DFT results

MgSc₅CuNi₅ in Cm, No. 8 by r2SCAN => mean distance from Cu to its 14 nearest neighbours 2.913 Å, mean distance from Ni to its 14 nearest neighbours 2.903 Å